When the (101) surface of NiAlNO [P4/nmm] (9.4 Å film) is calculated with HSE12s (remark: doubtful: it includes the strain energy of another functional's geometry), the specific surface energy is 0.83 J/m^2. When a Sb$_{\mathrm{Ge}}$ center in Cu$_{9}$Al$_{2}$Ge (copper aluminum germanide) [P4/mmm] (1/4 substitution) is calculated with r²SCAN, the cell length a is 3.660 angstrom, the c-axis lattice parameter is 11.04 angstrom, the mean distance between the dopant and its 12 nearest neighbours is 2.665 angstrom and the lattice volume change on a per-atom basis is 1.394 %.